Computed values

1. AuAlSe$_2$ (R-3m): M06-SX calculated smallest direct gap 3.024 eV, direction-averaged hole mass m$_h$ (harmonic mean) 0.472 m_0
2. ScIn$_2$AlN$_4$ (Amm2), under 15 GPa: HSE06 calculated bandgap energy 2.72 eV
3. Ni$_2$CoGa (F-43m): HSE06 formation enthalpy -0.28 eV per atom
4. KNbS3 (Amm2): PBEsol bulk elastic modulus 46 GPa
5. TaWAs$_2$ (Imm2), constrained to the TaNbAs$_2$ lattice: r2SCAN calculated bandgap energy 0.00 eV
6. Rh$_3$In (Pm-3m), constrained to the Pt$_3$In lattice: SG4 (remark: without LO-TO splitting) highest phonon wavenumber at q = 0 (without LO–TO splitting) 191 cm⁻¹
7. MgTa$_2$C (R3m): MACE-MPA-0 (machine-learned potential) bulk elastic modulus 136 GPa
8. Rb$_2$PdH$_6$ (Fm-3m): HSE03 calculated bandgap energy 4.27 eV
9. HfTiZn$_2$ (Fm-3m): vdW-DF3-opt1 density of electronic states g(E) within roughly 0.2 eV on either side of the Fermi level 0.329 states/eV per atom, mean magnitude of the group velocity on the Fermi surface 2.892 10⁵ m/s
10. Ir$_2$RhAl$_3$ (Cmmm): r2SCAN d$_{max}$ from Ir to its first coordination shell 2.599 Å
11. Ti$_2$Au (I4/mmm): PBEsol Debye temperature (elastic) 310.0 K
12. Mg$_3$HfZr$_2$Ir$_3$In$_3$ (Imm2): LDA (remark: doubtful) direction-averaged hole mass m$_h$ (harmonic mean) 0.552 m_0